Computed values

r²SCAN predicts that Sn2SrPbO6 in I-42m has an energy of formation of -2.03 eV/atom.
r²SCAN gives Zn2MgO3 in Cm a lattice constant a of 11.77 Å, a lattice constant b of 3.257 Å, a lattice constant c of 7.642 Å, a density of 4.745 g/cm³, a mean distance to the nearest neighbour of 1.969 Å and a β of the conventional cell of 104.0 °.